First-principles data

Q: What does DD-r2SCAN give for an Au atom occupying an Al lattice site in α-Al$_{2}$O$_{3}$ (space group R-3c) (minimum-energy configuration at every charge state) (remark: the supercell may bias an open shell's anisotropy; not checked against measurements)?
A: The P$_{min}$ (q = 0), lowest principal value of the elastic dipole tensor P$_{ij}$ (P > 0 for expansion) is 16.7 eV, the intermediate eigenvalue of the elastic dipole tensor in charge state 0 (positive for lattice expansion) is 19.4 eV and the maximum eigenvalue of the elastic dipole tensor P$_{ij}$ for q = 0 (positive = expansive) is 19.4 eV.

Task: estimate the TASK on r2SCAN geometries result for bulk SiGe (F-43m) in which 3.12% of the germanium sites are occupied by carbon (impurity density 7.3×10²⁰ cm⁻³) (neutral dopants arranged periodically in an ordered alloy, fixed undoped r2SCAN cell, without spin-orbit interaction) (remark: not checked against measurements).
Answer: impurity potential seen by electrons 0.04 eV from E$_{C}$ at a crystal momentum transfer of 0.57 Å⁻¹ (rms matrix element × V$_{cell}$) 64 eV Å³